[HSE06] monoclinic HfO2 in P21/c, no. 14, C-Sn pair (C_O–Sn_Hf), O site in a shell of 3 Hf, mean radius 2.08 Å, charge states +2 and +1 with net moments of 0 μB and 1 μB respectively, the +1 state being metastable (remark: it has rearranged away from the named sites; one charge is never the lowest (negative U); such values missed their lab check): Franck–Condon shift dFC in charge state +2, from the geometry of charge state +1 = 1.20 eV, HR factor, q = +2, starting at the q = +1 geometry = 40, effective phonon energy ħΩ in charge state +2, along the +2/+1 configuration coordinate = 25 meV, Franck–Condon shift dFC in charge state +1, from the geometry of charge state +2 = 0.92 eV, HR factor, q = +1, starting at the q = +2 geometry = 36, effective phonon energy ħΩ in charge state +1, along the +2/+1 configuration coordinate = 20 meV
[r²SCAN+rVV10] hydroxylated α-quartz SiO2(0001) (9.7 geminal OH/nm²), Cl atom (bonded to Ga; one of 3 alike) of intact adsorbed GaCl3, areal coverage of 0.70 per square nanometer: length of the Cl–Ga bond = 2.15 Å, height above the topmost non-hydrogen atom of the adsorbate-free surface = 2.0 Å